First-principles data

formula & symmetry & system & functional & result \\
\hline
CuPt4Ni3 & I4/mmm & - & MACE-MPA-0 (machine-learned potential) & C44 106.8 GPa; isotropic Poisson ratio (VRH) 0.333; longitudinal wave velocity of the polycrystalline aggregate 4.459 km s⁻¹; polycrystalline transverse sound velocity 2.233 km s⁻¹; θ_D^el 313.4 K \\
Ti2Co4ZnAl & P4/mmm, No. 123 & - & MACE-MPA-0 (machine-learned potential) & C44 103.7 GPa; isotropic Poisson ratio (VRH) 0.317; longitudinal wave velocity of the polycrystalline aggregate 6.247 km s⁻¹; polycrystalline transverse sound velocity 3.234 km s⁻¹; θ_D^el 466.1 K \\
Mg3Hg2STe4 & R3m, No. 160 & - & PET-OMat-S (machine-learned potential) & C44 10.97 GPa; isotropic Poisson ratio (VRH) 0.343; longitudinal wave velocity of the polycrystalline aggregate 3.237 km s⁻¹; polycrystalline transverse sound velocity 1.584 km s⁻¹; θ_D^el 165.0 K \\
CoNi2Ge & P4/mmm & - & SevenNet-l3i5 (machine-learned potential) & C44 99.35 GPa; isotropic Poisson ratio (VRH) 0.331; longitudinal wave velocity of the polycrystalline aggregate 5.644 km s⁻¹; polycrystalline transverse sound velocity 2.838 km s⁻¹; θ_D^el 422.2 K \\
B4N2PAs & P3m1, No. 156 & - & MACE-MPA-0 (machine-learned potential) & C44 87.45 GPa; isotropic Poisson ratio (VRH) 0.302; Vickers hardness (empirical model) 13.22 GPa; longitudinal wave velocity of the polycrystalline aggregate 8.922 km s⁻¹; polycrystalline transverse sound velocity 4.754 km s⁻¹; θ_D^el 746.9 K \\
Cs2RbVOF5 & I4mm, No. 107 & - & PET-OMat-S (machine-learned potential) & C44 10.21 GPa; isotropic Poisson ratio (VRH) 0.300; longitudinal wave velocity of the polycrystalline aggregate 3.481 km s⁻¹; polycrystalline transverse sound velocity 1.861 km s⁻¹; θ_D^el 226.1 K \\
In4Al2Sb3As3 & P-4m2, No. 115 & on the lattice of In4Ga2Sb3As3 & DFT-PBEsol & C44 32.58 GPa; isotropic Poisson ratio (VRH) 0.294; longitudinal wave velocity of the polycrystalline aggregate 4.084 km s⁻¹; polycrystalline transverse sound velocity 2.205 km s⁻¹; θ_D^el 237.4 K \\
CsY2TlS4 & P-6m2, No. 187 & - & PET-MAD-S 1.6 (machine-learned potential) & C44 23.32 GPa; isotropic Poisson ratio (VRH) 0.251; longitudinal wave velocity of the polycrystalline aggregate 4.095 km s⁻¹; polycrystalline transverse sound velocity 2.362 km s⁻¹; θ_D^el 258.1 K \\
TaIrGe & P-42m, No. 111 & - & PET-OMat-S (machine-learned potential) & C44 61.65 GPa; isotropic Poisson ratio (VRH) 0.346; longitudinal wave velocity of the polycrystalline aggregate 4.375 km s⁻¹; polycrystalline transverse sound velocity 2.121 km s⁻¹; θ_D^el 267.5 K \\
TaSi5C6 & P-4m2, No. 115 & - & PET-MAD-S 1.6 (machine-learned potential) & C44 137.2 GPa; isotropic Poisson ratio (VRH) 0.242; longitudinal wave velocity of the polycrystalline aggregate 8.759 km s⁻¹; polycrystalline transverse sound velocity 5.113 km s⁻¹; θ_D^el 760.0 K \\
Rh3Tl4 & R-3m & - & PET-OMat-S (machine-learned potential) & C44 27.87 GPa; isotropic Poisson ratio (VRH) 0.358; longitudinal wave velocity of the polycrystalline aggregate 3.077 km s⁻¹; polycrystalline transverse sound velocity 1.445 km s⁻¹; θ_D^el 176.8 K \\
Sc5Sb4Se & I4/m, No. 87 & on the lattice of Sc5Sb4Te & PET-OMat-S (machine-learned potential) & C44 23.89 GPa; isotropic Poisson ratio (VRH) 0.258; longitudinal wave velocity of the polycrystalline aggregate 4.446 km s⁻¹; polycrystalline transverse sound velocity 2.539 km s⁻¹; θ_D^el 285.2 K \\
Sc2PdCu & Fm-3m & - & DFT-r2SCAN & C44 43.88 GPa; isotropic Poisson ratio (VRH) 0.338; longitudinal wave velocity of the polycrystalline aggregate 5.096 km s⁻¹; polycrystalline transverse sound velocity 2.522 km s⁻¹; θ_D^el 324.8 K \\
Pt4FeZn3 & I4/mmm & - & SevenNet-l3i5 (machine-learned potential) & C44 47.62 GPa; isotropic Poisson ratio (VRH) 0.391; longitudinal wave velocity of the polycrystalline aggregate 4.045 km s⁻¹; polycrystalline transverse sound velocity 1.711 km s⁻¹; θ_D^el 236.5 K \\
InGaAlP3 & P3m1, No. 156 & - & GFN1-xTB (tight binding) & C44 28.67 GPa; isotropic Poisson ratio (VRH) 0.301; Vickers hardness (empirical model) 4.946 GPa; longitudinal wave velocity of the polycrystalline aggregate 5.614 km s⁻¹; polycrystalline transverse sound velocity 2.997 km s⁻¹; θ_D^el 349.9 K \\
BaNi2Si & P63/mmc, No. 194 & - & MACE-MPA-0 (machine-learned potential) & C44 14.73 GPa; isotropic Poisson ratio (VRH) 0.319; longitudinal wave velocity of the polycrystalline aggregate 4.422 km s⁻¹; polycrystalline transverse sound velocity 2.281 km s⁻¹; θ_D^el 279.5 K \\